Simulation summary

According to r2SCAN, W₄MoGe₃ [#140] (on the lattice of Nb4MoGe3) has a stiffness matrix element C33 of 259.1 GPa, a stiffness matrix element C44 of 53.63 GPa, a polycrystalline Poisson's ratio ν (Hill average) of 0.325, a longitudinal acoustic velocity (polycrystalline average) of 4.335 km s⁻¹, an isotropic aggregate V_S of 2.207 km s⁻¹ and an elastic Debye temperature θ_D of 290.4 K. At the PBEsol level, RhPdP [#129] shows a stiffness matrix element C33 of 389.1 GPa, a stiffness matrix element C44 of 39.48 GPa, a polycrystalline Poisson's ratio ν (Hill average) of 0.356, a longitudinal acoustic velocity (polycrystalline average) of 5.485 km s⁻¹, an isotropic aggregate V_S of 2.596 km s⁻¹ and an elastic Debye temperature θ_D of 360.4 K. At the r2SCAN level, NaCaLaBr₆ [#143] (on the lattice of NaPbLaBr6) shows a stiffness matrix element C33 of 39.36 GPa, a stiffness matrix element C44 of 17.66 GPa, a polycrystalline Poisson's ratio ν (Hill average) of 0.319, a longitudinal acoustic velocity (polycrystalline average) of 3.276 km s⁻¹, an isotropic aggregate V_S of 1.690 km s⁻¹ and an elastic Debye temperature θ_D of 182.9 K. According to PBEsol, Ba₂TaPbO₆ [#123] has a stiffness matrix element C33 of 218.2 GPa, a stiffness matrix element C44 of 46.57 GPa, a polycrystalline Poisson's ratio ν (Hill average) of 0.279, a longitudinal acoustic velocity (polycrystalline average) of 5.128 km s⁻¹, an isotropic aggregate V_S of 2.840 km s⁻¹ and an elastic Debye temperature θ_D of 380.0 K. At the PBEsol level, ilmenite-type ZnSiO₃ shows a stiffness matrix element C33 of 310.7 GPa, a stiffness matrix element C44 of 27.59 GPa, a polycrystalline Poisson's ratio ν (Hill average) of 0.349, a longitudinal acoustic velocity (polycrystalline average) of 7.575 km s⁻¹, an isotropic aggregate V_S of 3.646 km s⁻¹ and an elastic Debye temperature θ_D of 586.0 K. At the HSE06 level, ZnAl4As4Te [R3m] shows a stiffness matrix element C33 of 137.9 GPa, a stiffness matrix element C44 of 34.12 GPa, a polycrystalline Poisson's ratio ν (Hill average) of 0.262, a longitudinal acoustic velocity (polycrystalline average) of 5.416 km s⁻¹, an isotropic aggregate V_S of 3.078 km s⁻¹ and an elastic Debye temperature θ_D of 353.1 K. According to HSE06, KTlI₂ [#166] has a stiffness matrix element C33 of 17.37 GPa, a stiffness matrix element C44 of 9.51 GPa, a polycrystalline Poisson's ratio ν (Hill average) of 0.296, a longitudinal acoustic velocity (polycrystalline average) of 2.117 km s⁻¹, an isotropic aggregate V_S of 1.139 km s⁻¹ and an elastic Debye temperature θ_D of 106.1 K. At the PBEsol level, Au7Li [I4/mmm] shows a stiffness matrix element C33 of 178.5 GPa, a stiffness matrix element C44 of 41.42 GPa, a polycrystalline Poisson's ratio ν (Hill average) of 0.401, a longitudinal acoustic velocity (polycrystalline average) of 3.326 km s⁻¹, an isotropic aggregate V_S of 1.353 km s⁻¹ and an elastic Debye temperature θ_D of 179.2 K. At the r2SCAN level, D1a WNi₄ shows a stiffness matrix element C33 of 346.2 GPa, a stiffness matrix element C44 of 157.6 GPa, a polycrystalline Poisson's ratio ν (Hill average) of 0.322, a longitudinal acoustic velocity (polycrystalline average) of 5.740 km s⁻¹, an isotropic aggregate V_S of 2.943 km s⁻¹ and an elastic Debye temperature θ_D of 436.6 K. According to optB88-vdW, CS2 [P42/mnm] has a stiffness matrix element C33 of 10.69 GPa, a stiffness matrix element C44 of 3.53 GPa and a polycrystalline Poisson's ratio ν (Hill average) of 0.382. According to PBEsol, Sc₂Ag₂Cu₂InSn [#115] has a stiffness matrix element C33 of 128.6 GPa, a stiffness matrix element C44 of 64.09 GPa, a polycrystalline Poisson's ratio ν (Hill average) of 0.351 and a longitudinal acoustic velocity (polycrystalline average) of 4.373 km s⁻¹. At the PBEsol level, ordered Mg₀.₅Cd₀.₅S [#115] shows a stiffness matrix element C33 of 69.98 GPa, a stiffness matrix element C44 of 26.41 GPa, a polycrystalline Poisson's ratio ν (Hill average) of 0.366, a longitudinal acoustic velocity (polycrystalline average) of 4.857 km s⁻¹, an isotropic aggregate V_S of 2.236 km s⁻¹ and an elastic Debye temperature θ_D of 261.7 K. At the r2SCAN level, Mg4PdCu3 [P4/mmm] shows a stiffness matrix element C33 of 115.9 GPa, a stiffness matrix element C44 of 68.15 GPa, a polycrystalline Poisson's ratio ν (Hill average) of 0.268, a longitudinal acoustic velocity (polycrystalline average) of 5.184 km s⁻¹, an isotropic aggregate V_S of 2.917 km s⁻¹ and an elastic Debye temperature θ_D of 388.8 K. At the r2SCAN level, LiSc₄Co₂ [#166] (remark: doubtful: it relaxed to a cell whose proportions differ from the given one's by over 8%) shows a stiffness matrix element C33 of 120.8 GPa, a stiffness matrix element C44 of 30.35 GPa, a polycrystalline Poisson's ratio ν (Hill average) of 0.364, a longitudinal acoustic velocity (polycrystalline average) of 5.221 km s⁻¹, an isotropic aggregate V_S of 2.415 km s⁻¹ and an elastic Debye temperature θ_D of 310.0 K. According to PBEsol, Fe₆IrAl [#166] has a stiffness matrix element C33 of 397.6 GPa, a stiffness matrix element C44 of 70.94 GPa, a maximum local spin moment of 2.454 Bohr magnetons, a polycrystalline Poisson's ratio ν (Hill average) of 0.319, a longitudinal acoustic velocity (polycrystalline average) of 5.658 km s⁻¹ and an isotropic aggregate V_S of 2.916 km s⁻¹. According to PBEsol, K₂Na₂PoS [#129] has a stiffness matrix element C33 of 33.11 GPa, a stiffness matrix element C44 of 8.38 GPa, a polycrystalline Poisson's ratio ν (Hill average) of 0.289, a longitudinal acoustic velocity (polycrystalline average) of 3.135 km s⁻¹, an isotropic aggregate V_S of 1.707 km s⁻¹ and an elastic Debye temperature θ_D of 180.7 K. At the r2SCAN level, Ir₂Pt₇ [#162] shows a stiffness matrix element C33 of 434.3 GPa, a stiffness matrix element C44 of 90.38 GPa, a polycrystalline Poisson's ratio ν (Hill average) of 0.364, a longitudinal acoustic velocity (polycrystalline average) of 4.377 km s⁻¹, an isotropic aggregate V_S of 2.023 km s⁻¹ and an elastic Debye temperature θ_D of 274.8 K. At the r2SCAN level, RuNi2Si4 [R-3m] shows a stiffness matrix element C33 of 357.6 GPa, a stiffness matrix element C44 of 119.3 GPa and a polycrystalline Poisson's ratio ν (Hill average) of 0.360. At the HSE06 level, La2TiZnSb2O2 [P-4m2] shows a stiffness matrix element C33 of 85.80 GPa, a stiffness matrix element C44 of 33.42 GPa, a polycrystalline Poisson's ratio ν (Hill average) of 0.280, a longitudinal acoustic velocity (polycrystalline average) of 4.356 km s⁻¹, an isotropic aggregate V_S of 2.408 km s⁻¹ and an elastic Debye temperature θ_D of 287.7 K. According to vdW-DF-cx, KCdN₃O₆ [#146] has a stiffness matrix element C33 of 44.31 GPa, a stiffness matrix element C44 of 20.85 GPa, a polycrystalline Poisson's ratio ν (Hill average) of 0.322, a longitudinal acoustic velocity (polycrystalline average) of 4.080 km s⁻¹, an isotropic aggregate V_S of 2.092 km s⁻¹ and an elastic Debye temperature θ_D of 291.7 K. At the optPBE-vdW level, 3R-AgInO₂ shows a stiffness matrix element C33 of 278.4 GPa, a stiffness matrix element C44 of 10.35 GPa and a polycrystalline Poisson's ratio ν (Hill average) of 0.375. At the SG4 level, Cs₂CeBr₆ [#164] (on the lattice of Cs2CeCl6) shows a stiffness matrix element C33 of 34.75 GPa, a stiffness matrix element C44 of 7.65 GPa, a polycrystalline Poisson's ratio ν (Hill average) of 0.306, a longitudinal acoustic velocity (polycrystalline average) of 2.637 km s⁻¹, an isotropic aggregate V_S of 1.394 km s⁻¹ and an elastic Debye temperature θ_D of 144.3 K. At the HSE06 level, TaRu₂Al₅ [#139] (at 6 GPa) shows a stiffness matrix element C33 of 249.7 GPa, a stiffness matrix element C44 of 109.2 GPa, a polycrystalline Poisson's ratio ν (Hill average) of 0.255, a longitudinal acoustic velocity (polycrystalline average) of 6.537 km s⁻¹, an isotropic aggregate V_S of 3.749 km s⁻¹ and an elastic Debye temperature θ_D of 511.0 K. According to PBEsol, Cd6Ni [R-3] has a stiffness matrix element C33 of 99.01 GPa, a stiffness matrix element C44 of 9.89 GPa, a polycrystalline Poisson's ratio ν (Hill average) of 0.439, a longitudinal acoustic velocity (polycrystalline average) of 3.146 km s⁻¹, an isotropic aggregate V_S of 1.040 km s⁻¹ and an elastic Debye temperature θ_D of 133.2 K.